First-principles data

fcc cobalt, treated as non-magnetic by DFT-PBE -> density 9.50 g/cm³, cohesive energy 4.82 eV/atom, states at Fermi level 2.14 per eV per atom; vs experimental value: Co (fcc, Fm-3m): density = 8.8 g/cm³ (298 K), cohesive energy = 440 kJ/mol (heat of atomization at 298 K)
Li$_{2}$CdSiO$_{4}$ (space group Pmn2$_{1}$, No. 31) by DFT (LDA) -> density 4.34 g/cm³
Rb$_{2}$B$_{9}$C$_{2}$N$_{7}$ (space group Amm2, No. 38) by DFT-r2SCAN -> density 2.25 g/cm³, energy above competing phases -72 meV/atom, cohesive energy 6.36 eV/atom
body-centered tetragonal erbium rhodium boride by DFT-r2SCAN -> density 9.98 g/cm³, energy above competing phases 21 meV/atom, states at Fermi level 0.52 per eV per atom
Ca$_{2}$O(OH)$_{2}$ (space group P-3m1, No. 164) by r²SCAN+rVV10 -> density 2.64 g/cm³, energy above competing phases 29 meV/atom, cohesive energy 4.90 eV/atom
ReGa (space group P3m1, No. 156) by DFT-r2SCAN -> density 14.08 g/cm³, cohesive energy 5.12 eV/atom, states at Fermi level 0.46 per eV per atom
PdGa$_{5}$ (space group I4/mcm, No. 140) by DFT-r2SCAN -> density 7.35 g/cm³, energy above competing phases 11 meV/atom, cohesive energy 3.27 eV/atom, states at Fermi level 0.20 per eV per atom
Ac2Ru (space group I4/mcm) by DFT-PBE -> density 9.75 g/cm³, energy above competing phases 124 meV/atom, cohesive energy 4.74 eV/atom, states at Fermi level 1.19 per eV per atom